First-principles data

| compound | space group | functional | result |
|---|---|---|---|
| Zn2Ge3O8 | P4332 | r²SCAN | slope of Eg versus pressure 41.1 meV/GPa; calculated band-gap deformation potential dE_g/d ln V -6.69 eV; calculated derivative of the smallest direct gap with respect to ln V -7.06 eV; bulk modulus B 163 GPa |
| RhRu3Y4 | P4/mmm | r²SCAN | enthalpy of formation -0.45 eV/atom |
| SrTiGeO5 | C2/c | r²SCAN | modulus of rigidity 49.3 GPa; Young's modulus of elasticity 131 GPa; Poisson ratio (ν) 0.33; ρ 4.69 g/cc; bulk modulus B 122 GPa; universal anisotropy 5.8 |
| Sn3ZnLa3 | C2/m | r²SCAN | total spin magnetic moment with spin-orbit coupling 0.47 μB per formula unit |